At the rigid-ion Morse (force field) level, Sr3ZrTi2O9 (P-3m1) (remark: without LO-TO splitting) shows a highest-frequency Γ mode without LO–TO splitting of 899 cm-1.